Computed values

Crystal, Space group, Functional, Remark, Mixing enthalpy with respect to C2/m Ba3IrO6 and C2/m Sr3IrO6 [meV atom⁻¹]
barium strontium iridium oxide Ba2SrIrO6, No. 12, MACE-MPA-0 (machine-learned potential), doubtful: the cell and its end members may not have kept one structure, -57.46